formula & system & functional & remark & quadrupole coupling C_Q of ¹¹⁵In [MHz] & field-gradient asymmetry η \\
\hline
amorphous InGaZnO$_4$ (a-InGaZnO$_4$) & In atom (bonded to 5 O; to 6 O without the defect; 1.96 Å from the defect) at an O vacancy (charge 0; the missing O was bonded to 3 In and 1 Ga; nearest metals Ga at 1.8 Å, In at 2.0 Å, In at 2.3 Å, In at 2.6 Å and Ga at 3.6 Å) & r2SCAN meta-GGA & such values missed their lab check, which had only other elements; a learned potential made the glass; it may ionize in a larger cell & 95 & 0.88 \\